Calculated properties

compound	system	functional	remark	adsorption energy of the pre-reaction complex (negative if exothermic) [eV]	E(product) − E(separated reactants) [eV]
(101) surface of α-cristobalite SiO2 with a single-silanol density of 4.9 nm⁻²	etch step (*O)3SiF + H2O(g) → (*O)2SiF(OH) + *OH (H2O breaking the Si-O back bond; biaxially strained by +4%), 1.76 nm² surface cell	HSE06-D3(BJ)//r²SCAN+rVV10 with a ωB97M-V cluster correction	not checked against measurements; the reference surface relaxed to a lower form	-0.68	0.11